Calculated properties

| formula | symmetry | method | Néel transition temperature [K] | mean-field ordering temperature [K] | Weiss temperature θ<sub>W</sub> [K] | energy span of the magnon dispersion [meV] | maximum magnon velocity [km s⁻¹] |
|---|---|---|---|---|---|---|---|
| monoclinic Gd<sub>2</sub>Te<sub>4</sub>O<sub>11</sub> | #15 | r2SCAN | 1.6 | 4.5 | -4.3 | 0.33 | 0.16 |
| GdYO3 | Pnma | r2SCAN | 3.8 | 5.1 | -4.4 | 0.39 | 0.15 |